hybrid DFT (HSE06) gives rhenium on the zinc site in MgZn3Se4 in No. 215 (ordered phase of the alloy) a ZPL (e⁻ capture at q = +2) of 1.92 eV, a relaxation energy for electron capture in charge state +2 of 0.25 eV, an average phonon energy for electron capture in charge state +2 of 28 meV, a Huang–Rhys factor (lower bound) for electron capture in the +2 charge state of 9.2, a classical barrier for electron capture by multiphonon emission at a center of charge +2 of 2.74 eV and a peak emission energy E_em for electron capture at charge +2 (if radiative) of 1.67 eV.